With r2SCAN molecular dynamics, we obtain for a primary knock-on nitrogen atom in Si$_{3}$N$_{4}$ (β-Si3N4 structure, off the threefold axes, bonded to 3 Si, 182-atom cell at 0 K, kicked along [-0.5 1 -0.5 -0.02], 62° from pointing at a bonded neighbour, on a line that passes 0.0 Å from the N atom 4.8 Å ahead, one trajectory after a recoil of 29.7 eV) a time of the highest potential energy of 42.0 fs, a distance of the struck atom from its site (at the highest potential energy) of 2.27 Å, a closest N-N approach in the cell of 1.24 Å, a closest N-Si approach in the cell of 1.20 Å and a closest Si-Si approach in the cell of 2.25 Å.